DFT results

crystal  space group  system  theory  remark  result
reaction cymene* → cyclo[C(CH(CH2)(CH3))CHCHC(CH3)CHCH]* + H* on Ru(10-15)  -  cymene: p-cymene  rev-vdW-DF2  -  d(C–H) at the transition state for the bond being cleaved 1.52 angstrom; magnitude of the imaginary frequency at the transition state in the rigid-slab approximation 874 cm-1; net Bader charge of the adsorbate at the transition state -0.32 e; ΔZPE‡ (forward) -0.16 eV
the gas-phase abstraction TaF5 + H → TaF4 + HF  -  -  PW6B95-D3(BJ)//ωB97X-D3(BJ)  the same calculation in ωB97M-V missed its lab check on transition metals' reaction enthalpies; strong spin-orbit coupling is left out  298 K reaction enthalpy 12.6 kJ/mol
free-standing (01-11) film of 4 cation layers cut from hexagonal (P-3m1) La2O3  -  Miller indices referred to a 3.9 × 3.9 × 6.1 Å cell, clean surface  r2SCAN+rVV10  not checked against measurements; the k-mesh can miss a band edge  ionisation energy I (mean of top and bottom faces) 5.05 eV; EA (average of both surfaces) 1.21 eV; computed energy gap (counting any surface states) 3.8 eV
the product complex of the gas-phase abstraction ReF6 + H → ReF5 + HF  -  triplet  ωB97X-V  -  overall charge on the first reactant's atoms by Hirshfeld (stockholder) partitioning -0.28 e; total spin population on the atoms of the first reactant 2.00
Nb at the Σ13 (510)[001] symmetric tilt grain boundary in bcc Mo  -  one solute atom per 0.76 nm²  r2SCAN  only its sign was checked against measurements  ΔW_sep per solute atom (Rice-Wang), solute at the most stable site of either fracture surface, negative for embrittlement 0.35 eV; change in work of separation per unit area (solute at its most stable site on either fracture surface) 0.07 J/m²
YAG (Y₃Al₅O₁₂)  -  Naᵢ center  r2SCAN  a lower state may be missing  unpaired electron number in the q = +1 state 0.0; unpaired electron number in the q = 0 state 1
V_O in a-Ga₂O₃  -  average over sites  HSE06  a learned potential made the glass; probably too shallow; leaves out levels buried in the valence band, so may be too shallow  occupied Kohn–Sham defect level relative to the CBM, q = 0 -2.47 eV
electron-impact fragmentation of Al(SH)₃ gas into the positive ion Al(SH)₂⁺ and the negative ion SH⁻  -  -  PBE0-D3(BJ)//ωB97X-D3(BJ)  not checked against measurements  0 K thermochemical threshold energy 8.90 eV
alpha-Al₂O₃  R3̄c  nearest-neighbor V_O–Hᵢ pair, charge -3, atom: Al with 1 H at 1.66 Å, 3 O at 2.00 to 2.59 Å and 4 Al at 2.50 to 2.59 Å, 1.1 Å from the defect  r2SCAN ΔSCF  such values missed their lab check, which had only other elements  Al 2p core-level shift (CLS) referenced to the ideal bulk crystal -4.10 eV; Al 2p BE shift due to initial-state effects, relative to the perfect lattice -3.18 eV; ΔEB(Al 2p) due to final-state effects (vs. the pristine host) -0.92 eV
a-InGaZnO₄ (low density, 4.75 g/cc)  -  O atom (bonded to 1 Ga and 2 Zn; 2.62 Å from the defect) at interstitial H (charge -1; as H on metal; nearest metals Zn at 1.6 Å, In at 2.1 Å, Zn at 2.1 Å, Ga at 3.0 Å and In at 3.2 Å)  r2SCAN  such values missed their lab check; a learned potential made the glass; usually not the lowest form at this charge  nuclear quadrupole coupling constant C_Q of ¹⁷O 5.72 MHz; electric-field-gradient (EFG) asymmetry η 0.77
(100) face of bcc tungsten carrying 16.2 O atoms/nm² annealed from a random as-deposited configuration  -  mean value from 2 model surfaces, 161 Å² per periodic surface cell  r2SCAN + Boltzmann transport  this method missed its lab check; the bare face reconstructs in this cell  diffuse scattering fraction 1 - p (0 for specular scattering) 0.708; surface-scattering contribution to the resistivity–thickness product per surface, thick-film limit 13.77 μΩ cm nm
*SiI₂N(C(CH₃)(NCH₃))(CH₃) → *SiIN(C(CH₃)(NCH₃))(CH₃) + *I on RuSi(110) (CsCl type, Ru/Si-term.)  -  -  rev-vdW-DF2  this method missed its lab check; the saddle has no imaginary mode on a rigid slab  activation energy from the adsorbed reactant 0.26 eV
unsupported (110) nanosheet comprising 8 cationic layers of m-HfO₂ (P21/c)  -  H₂O adsorbed on both faces, 2 per 38 Å² on each  PBEsol on r2SCAN+rVV10 geometries  the same calculation in r2SCAN+rVV10 missed its lab check  surface energy γ (mean of both faces, relative to the crystal and free H2O at 0 K) 0.1 J/m²; mean H₂O uptake energy per molecule, relative to the adsorbate-free film (negative if downhill) -1.662 eV
gaseous CF3OCF3  -  name: bis(trifluoromethyl) ether  binary-encounter-Bethe (BEB) theory on Hartree-Fock orbitals with an ωB97M-V threshold  not checked against measurements  total electron-impact ionization cross section at 200 eV 8.66 Å²; total electron-impact ionization cross section at 500 eV 5.95 Å²; total electron-impact ionization cross section at 1000 eV 3.85 Å²
polar orthorhombic (Pca21) Hf₀.₅Zr₀.₅O₂ with Be on 3.12% of the cation sites and compensating vacancies on 1.56% of the O sites  -  Zr₁₆Hf₁₅BeO₆₃ SQS (one configuration), (111) film, in-plane strain +2% biaxial, single domain, long axis labelled 1, polarization axis labelled 3 with its sense taken from the fluorite parent  r2SCAN+rVV10  not checked against measurements  effective piezoelectric coefficient d33,f of a clamped film along the film normal 2.25 pm/V
TiO₂ in the rutile structure with Mg on 1 of the Ti sites and H on 2 of the interstitial sites in 8 formula units  -  lowest-energy ordering found, stress-free Cm structure, ideal rutile setting with a ≤ b, clamped single-domain response at 0 K  LDA  the same calculation in r2SCAN+rVV10 missed its lab check; undoped rutile TiO2 comes out much too soft  lowest principal static k-value 44.6; principal static dielectric constant ε2 (ε1 ≤ ε2 ≤ ε3) 46.9; max. principal static k-value 84.6
Ru(CH3NC(CH3)NCH2)(Me-amd) adsorbed on Al-terminated RuAl(100)  -  Me-amd: N,N'-dimethylacetamidinate  rev-vdW-DF2  -  nearest surface Al distance from adsorbate Ru 2.48 angstrom; nearest surface Al distance from adsorbate C 2.43 angstrom; nearest surface Al distance from adsorbate N 1.97 angstrom; r_max(Ru–C), adsorbate-internal bonds 2.13 angstrom; r_max(C–N), adsorbate-internal bonds 1.47 angstrom; longest carbon-carbon bond length in the adsorbate 1.51 angstrom
rearranged form of bare C54-TiSi2(001), after adsorbing 0.6 H per nm²  -  reaction H(g) → H(surface), cell area 1.57 nm²  r2SCAN+rVV10  not checked against measurements  avg. reaction energy, zero to current coverage -2.71 eV
amorphous InGaZnO_x (In/Ga/Zn molar ratio 2/3/1)  -  O atom (bonded to 3 Ga and 1 Zn; to 2 Ga and 1 Zn without the defect; 3.01 Å from the defect) at interstitial H (charge -1; as H on metal; nearest metals Zn at 1.6 Å, Ga at 1.9 Å, Zn at 2.3 Å, Ga at 2.8 Å and Ga at 3.0 Å)  LAK on r2SCAN geometries  such values missed their lab check; a learned potential made the glass; usually not the lowest form at this charge  nuclear quadrupole coupling constant C_Q of ¹⁷O -2.09 MHz
gas-phase dissociation Ir(C5Me5)(cod)⁺ → Ir(cod) + C5Me5⁺  -  cod: 1,5-cyclooctadiene  ωB97M-V//ωB97X-D3(BJ)  not checked against measurements  dissociation energy at 0 K 5.82 eV
Hf_Ga + H near the interface of amorphous HfO₂ on amorphous InGa₃Zn₂O₈  -  2.8 Å from interface 1 on the amorphous InGa₃Zn₂O₈ side  r2SCAN  one site in one model; shallow levels aren't counted; includes a wider rearrangement of the stack  stable charge state across the a-InGa₃Zn₂O₈ band gap 2 e
loss of one H atom from adsorbed CH₂C to the Pt(111) surface, leaving CHC* and H*  -  -  rev-vdW-DF2  -  d(C–H) at the transition state for the bond being cleaved 1.70 angstrom; magnitude of the imaginary frequency at the transition state in the rigid-slab approximation 876 cm-1; net Bader charge of the adsorbate at the transition state -0.17 e; ΔZPE‡ (forward) -0.21 eV
gas-phase reaction HfOF₂⁻ → HfF₂ + O⁻  -  -  ωB97M-V//ωB97X-D3(BJ)  not checked against measurements; the spin-orbit correction may lower a closed shell slightly too much  dissociation energy at 0 K 7.12 eV
Si(001)–SiO₂ interface model 2  -  O atom (bonded to 2 Si at 1.64 to 1.66 Å with an angle of 137°; 2.9 Å from the defect's centre; 1.2 Å into the amorphous SiO2 from the interface) at a regular Si-Si bond with added NH (charge 0; 1.4 Å into the Si from the interface) in a stack  PBEsol ΔSCF on HSE06 geometries  atoms' shifts narrowly missed their lab check; one small model of the interface  O 1s core-level shift (CLS) referenced to the same atom in the defect-free cell 0.16 eV; initial-state O 1s binding energy shift relative to the same atom in the defect-free structure 0.23 eV; ΔEB^final(O 1s), screening term only, vs. the same atom without the defect -0.07 eV